Calculated properties

Pca2₁ Hf₀.₂₅Zr₀.₇₅O₂ with 3.12% Ge on the cation sites, σ = 0, Zr₂₄Hf₇GeO₆₄ SQS (one configuration), monodomain, direction 1 = longest axis, direction 3 = +P defined from the fluorite structure by r²SCAN (remark: not checked against measurements) -> elastic stiffness constant C11 326 GPa, elastic stiffness constant C22 385 GPa, elastic stiffness constant C33 387 GPa, elastic stiffness constant C23 129 GPa, elastic stiffness constant C13 96 GPa, elastic stiffness constant C12 124 GPa
vacancy-compensated Zn-doped ZrO₂ (monoclinic, P21/c) with 3.12% Zn on cation sites and 1.56% vacancies on O sites, zero external stress, random alloy modelled by one Zr₃₁ZnO₆₃ SQS by HSE06 on r²SCAN+rVV10 geometries (remark: not checked against measurements) -> calculated E_gap (counting any defect levels) 5.24 eV
diamond cubic Si [Fd-3m], Cr on Si's site, neutral, 2 unpaired electrons, 1e20 defects/cm³ by r²SCAN + T-matrix and Boltzmann transport (remark: this method missed its lab check; leaves out scattering by the defect's spin or reorientation) -> avg. phonon-defect scattering rate (ΔM only, f = 1 THz) 0.020 ns⁻¹, avg. phonon-defect scattering rate (ΔM only, f = 1.5 THz) 0.11 ns⁻¹, avg. phonon-defect scattering rate (ΔM only, f = 2 THz) 0.44 ns⁻¹, avg. phonon-defect scattering rate (ΔM only, f = 3 THz) 5.3 ns⁻¹, avg. phonon-defect scattering rate (ΔM only, f = 4 THz) 31 ns⁻¹, avg. phonon-defect scattering rate (ΔM only, f = 6 THz) 20 ns⁻¹
α-cristobalite SiO₂(101) at a single-silanol coverage of 4.9 groups/nm², etch step (*O)3Hf(OH) + HF(g) → (*O)3HfF + H2O(g) (HF replacing OH; Hf in place of the reacting Si atom), A_cell = 1.63 nm² by r²SCAN+rVV10 -> d(Hf–F) of the new bond in the product 1.91 Å
Co(0001)/w-GaN(0001)/Co(0001) junction in short circuit, 8 cation planes thick, hcp Co strained to fit the film, abrupt single-domain model by r²SCAN+rVV10 (remark: not checked against measurements) -> mean out-of-plane polar shift between the cation and anion sublattices in the bulk 0.64 Å
3C-SiC [F-43m], Mn on C's site, charge +2, 3 unpaired electrons, Mn relaxed off the site, like an interstitial beside a vacancy, no free-carrier scattering by PBEsol (partly with r²SCAN force constants) + T-matrix and Boltzmann transport (remark: the same calculation in r2SCAN missed its lab check on dopants that give free carriers; the defect's scattering is probably a little low; leaves out scattering by the defect's spin or reorientation; may not be converged in the phonon mesh; from a small supercell, whose images affect the defect strongly) -> n_defect for a 10% reduction in κL at room temperature 2e+18 cm^-3, n_defect for a 50% reduction in κL at room temperature 3.1e+19 cm^-3
second transition state in the aqueous cleavage of the Ge-H bond of GeH(GeH3)2-H (a cluster model of germanium) by OH⁻, 1 further explicit water, etchant at 1 mol/L, direct path with no adduct; at this point: H transfer by B3LYP-D4/C-PCM -> distance between the central Ge and the leaving H 3.351 Å, magnitude of the imaginary frequency ν‡ 1351 cm^-1
chalcopyrite TlCuSe₂, DFT-r2SCAN optimised crystal structure by GGA-PBEsol (remark: its Fermi surface is small, so slight doping could change this greatly; it has a gap, or nearly one, in some functional, so may be no metal) -> ρ₀λ product along a (constant mean free path approximation) 395 ×10⁻¹⁶ Ω m², c-axis ρ₀λ figure of merit in the constant-mean-free-path approximation 409 ×10⁻¹⁶ Ω m², ρ0λ from the directionally averaged conductivity in the constant-mean-free-path approximation 399 ×10⁻¹⁶ Ω m²
tetragonal (P4mm) BaTiO₃(001) sandwiched between short-circuited Rh(001) electrodes, 17 cation planes thick, ending in TiO2, fcc Rh strained to fit the film, abrupt single-domain model, planes counted from the interface that the polarization points away from by r²SCAN+rVV10 (remark: not checked against measurements) -> out-of-plane polar cation–anion displacement in cation layer 7 0.11 Å, out-of-plane polar cation–anion displacement in cation layer 8 0.09 Å, out-of-plane polar cation–anion displacement in cation layer 9 0.11 Å, out-of-plane polar cation–anion displacement in cation layer 10 0.09 Å, out-of-plane polar cation–anion displacement in cation layer 11 0.10 Å, out-of-plane polar cation–anion displacement in cation layer 12 0.08 Å
gallium zinc oxide (amorphous, 1 Ga per 1 Zn), Ga atom (neighbours O at 1.83, 1.88 and 1.90 Å; H at 1.56 Å; nearest metal Zn at 2.95 Å; 1.56 Å from the defect) at an O vacancy holding two H (charge +2; as one H on metal and a hydroxyl; the missing O was bonded to 2 Ga and 2 Zn; nearest metals Ga at 1.8 Å, Zn at 2.6 Å, Zn at 2.9 Å, Ga at 3.0 Å and Zn at 3.1 Å) by r²SCAN (remark: not checked against measurements; a learned potential made the glass; without the cell's charged background, about 0.2 eV higher per unit of positive charge; with the core hole its sign may differ) -> initial-state ΔBE(Ga 1s) vs. the Ga mean in the defect-free film 0.08 eV, initial-state Ga 1s core-level shift (CLS) from the same atom's binding energy in the pristine structure 0.04 eV
bare RuAl (110) substrate, Cl atom (bonded to Ti, and to Ru of the surface; one of 4 alike) of intact adsorbed TiCl4, surface concentration Γ = 1.00 nm⁻² by PBEsol ΔSCF on r²SCAN+rVV10 geometries (remark: not checked against measurements; partly dissociated, with a bond stretched by over 18%; at best metastable, as a reacted form is lower) -> Cl 2p3/2 XPS chemical shift referenced to Cl bonded to Ti in the free TiCl₄ molecule after addition of the adsorbate-free surface's work function -2.65 eV
bare Ir(111) slab, C atom (bonded to 2 H, O and C; one of 4 alike) of intact adsorbed Si(OEt)4, surface concentration Γ = 0.98 nm⁻² by PBEsol ΔSCF on r²SCAN+rVV10 geometries (remark: its lab check passed, but had no case like this) -> binding energy Eb of the carbon 1s level with respect to the Fermi energy after calibration to one experimental line 285.99 eV
SiO₂-covered Si(001) (model #3), Si atom (bonded to 1 H at 1.46 Å, 1 O at 1.64 Å and 2 Si at 2.33 to 2.35 Å; 0.7 Å into the Si from the interface) in a stack by PBEsol ΔSCF on HSE06 geometries (remark: atoms' shifts narrowly missed their lab check; one small model of the interface; the frozen core made Si's shifts 12% too large in test molecules) -> Si 2p core-electron binding energy shift (ΔCEBE), with the average inside the silicon set to zero 0.83 eV, initial-state Si 2p core-level shift with respect to the average line position in the Si interior 0.23 eV, final-state contribution to the Si 2p core-level shift relative to the mean line inside the silicon 0.60 eV
In:HfO₂ in the antipolar Pbca phase, 6.25 cation% In, with compensating V_O on 1.56% of O sites, zero external stress, random alloy modelled by one Hf₃₀In₂O₆₃ SQS by r²SCAN (remark: not checked against measurements) -> shortest pseudocubic lattice parameter 5.022 Å, intermediate pseudocubic lattice parameter 5.066 Å, longest edge of the pseudocubic cell 5.237 Å
a-InGaZnO₄, O atom (bonded to 1 In and 2 Ga; 3.62 Å from the defect) at interstitial H (charge +1; as a hydroxyl; nearest metals Ga at 2.4 Å, Zn at 2.6 Å, Ga at 2.6 Å, Ga at 3.1 Å and Zn at 3.1 Å) by r²SCAN (remark: such values missed their lab check; a learned potential made the glass) -> C_Q(¹⁷O) 4.16 MHz, EFG asymmetry parameter η 0.49
Lu/F co-substituted anatase TiO₂ with 1 Lu on the Ti sublattice and 1 F on the O sublattice per 8 f.u., most favorable arrangement found, no external stress by HSE06 on r²SCAN+rVV10 geometries (remark: the same calculation in r2SCAN+rVV10 missed its lab check; these methods wrongly put other TiO2 phases below rutile) -> total energy referenced to the rutile polymorph -96.8 meV per formula unit
wurtzite GaN with B on 8.33% of the cation sites, (0001) film at 0% biaxial strain, one quasi-random Ga44B4N48 cell, uniform polarization reversal through the layered hexagonal structure by r²SCAN+rVV10 (remark: not checked against measurements) -> switching barrier Eb 485.1 meV per formula unit, ΔE(reversed − initial), same dopant site occupancy -0.1 meV per formula unit
tetragonal (P42/nmc) phase of ZrO₂ doped with Mn on 9.38% of cation sites, with 4.69% of the O sites vacant for charge compensation, zero external stress, random alloy modelled by one Zr₂₉Mn₃O₆₁ SQS by HSE06 on r²SCAN+rVV10 geometries (remark: the same calculation in r2SCAN+rVV10 missed its lab check; a more distorted form of the stress-free polar phase is lower; an electronic state is unsure) -> relative energy with respect to the ferroelectric Pca2_1 phase -32.3 meV per formula unit
β-trisilicon tetranitride [P6₃/m], iridium interstitial (Irᵢ), μ_tot(q = +1) = 2 μB, μ_tot(q = 0) = 1 μB by HSE (remark: other motions may carry the capture; such barriers missed their lab check, and real ones can be far lower) -> Marcus barrier height for electron trapping at the defect with charge +1 0.32 eV
the reaction CH3NH* → CH3N* + H* on Ni(111) by r²SCAN+rVV10//rev-vdW-DF2 (remark: not checked against measurements) -> energy change of the surface reaction, each species adsorbed on its own -0.48 eV
C14 MoBe₂ [P6₃/mmc] by r²SCAN -> lattice constant a 4.438 Å, unit-cell parameter c 7.290 Å; vs observed: a = 4.44, c = 7.35 Å (C14)
Pca2_1 ZrO₂:Ge (6.25% of cation sites) with the dopants placed in successive adjacent cation planes perpendicular to the polar phase's c axis, relaxed lattice, Zr₃₀Ge₂O₆₄ simulation cell by HSE (remark: not checked against measurements; uncertain, as one strain is very soft) -> Hill bulk modulus, BH 187 GPa, Hill average of the shear modulus, μH 78 GPa
wurtzite gallium mononitride [P6₃mc], nitrogen-phosphorus pair (Nᵢ–P_N), minimum-energy configuration at every charge state by DD-r²SCAN (remark: not checked against measurements) -> defect relaxation volume for q = 0 21.5 Å^3, dE_f/dε for biaxial strain in the (001) plane, tension positive, q = 0 -443 meV/%, strain derivative of the defect formation energy for uniaxial stress along [100] (tensile strain positive), charge state 0, minimum over defect orientations -184 meV/%, dE_f/dε for uniaxial stress ∥ [100] (ε > 0 in tension, q = 0, max. over orientations) -80 meV/%
(Si2Ga)≡N• dangling bond near the Si₃N₄/polar GaN interfaces, 1.3 Å into the amorphous Si3N4 from interface 1, the Ga face, (0001), of GaN against Si3N4, total charge +1, reaction: N-H + H on an anion → bare N + H2 by r²SCAN (remark: one path at one site in one model; more than one step, with one saddle converged; a lower spin state wasn't relaxed; no saddle lies above both ends; not checked against measurements) -> ΔE‡ (forward) 4.36 eV, reverse barrier 0.00 eV
neutral complex [Cu(C₂H₆O₇P₂)(H₂O)₃] in water, square pyramidal, doublet, ligand bound by 2 phosphoryl O, protonated at alcohol O and phosphoryl O ×2; ligand, in any protonation state: 1-hydroxyethane-1,1-diphosphonate by B3LYP-D4/C-PCM with no outer waters -> highest normal-mode frequency (harmonic) 3811 cm^-1
two-atom system of uncharged Li and Sc in free space, lowest state found, referenced to the free atoms by scalar-relativistic r²SCAN (remark: not checked against measurements) -> interaction energy ΔE_int at 0.3 Å 681.8 eV, interaction energy ΔE_int at 0.35 Å 473.5 eV, interaction energy ΔE_int at 0.4 Å 338.3 eV, interaction energy ΔE_int at 0.45 Å 248.8 eV, interaction energy ΔE_int at 0.5 Å 188.5 eV, interaction energy ΔE_int at 0.6 Å 116.1 eV
ligand redistribution NbI₅(g) + SiH₂Cl₂(g) → NbClI₄(g) + SiH₂ClI(g) by ωB97M-V//ωB97X-D3(BJ) -> quantum tunnelling correction factor at 100 °C from the Eckart model for the highest transition state 1, quantum tunnelling correction factor at 200 °C from the Eckart model for the highest transition state 1, quantum tunnelling correction factor at 300 °C from the Eckart model for the highest transition state 1, quantum tunnelling correction factor at 400 °C from the Eckart model for the highest transition state 1
m-hafnium(IV) oxide, sulfur-for-oxygen substitution (SO), O site with 3 Hf ligands, mean bond length 2.08 Å, net spin moment 0 μB when the charge is 0 and 1 μB when it is -1 by HSE (remark: such energies were too low in their lab check) -> vertical photoionisation energy for electron release from charge state -1 1.00 eV
Sc:Hf₀.₅Zr₀.₅O₂ in the antipolar Pbca phase, 6.25 cation% Sc, with compensating V_O on 1.56% of O sites, lattice-matched to the polar phase's (111) plane under -3% biaxial strain, own minimum-energy orientation, cation disorder from a single Hf₁₅Zr₁₅Sc₂O₆₃ SQS by LDA (remark: not checked against measurements) -> shortest pseudocubic lattice parameter 4.924 Å, intermediate pseudocubic lattice parameter 4.974 Å, longest edge of the pseudocubic cell 5.124 Å
polar orthorhombic (Pca21) Hf0.5Zr0.5O2 with Nb on 12.5% of the cation sites and compensating vacancies on 3.12% of the cation sites, stress-free, one quasi-random Zr14Hf13Nb4O64 cell by r²SCAN+rVV10 -> volume per cation 33.23 Å^3, mean polar displacement of the anions from their fluorite sites 0.297 Å
TiBr₄/hydroxylated m-ZrO₂(1̄11), bridging OH density 4.5 nm⁻², 0.75 intact molecules per nm² by r²SCAN+rVV10 (remark: a bond of the surface opens) -> energy cost of deforming the surface to its adsorbed geometry 2.11 eV, molecular deformation energy on adsorption 2.31 eV, interaction energy (E_int) of the distorted fragments, adsorbate and surface -7.20 eV, dispersion component of the adsorption energy from the nonlocal correlation functional -0.64 eV, change in zero-point energy upon adsorption 0.02 eV, highest harmonic vibrational frequency of the adsorbate 363 cm^-1
SiHSiH(ads) → 2 SiH(ads) on Mo(321) by harmonic transition-state theory on rev-vdW-DF2 (remark: this method missed its lab check on barriers) -> 200 °C forward rate constant, log10(k/s⁻¹) 8.2, 300 °C forward rate constant, log10(k/s⁻¹) 9.1, 400 °C forward rate constant, log10(k/s⁻¹) 9.7, log10 of the backward rate constant in site⁻¹ s⁻¹ at 300 °C and unit coverages 6.9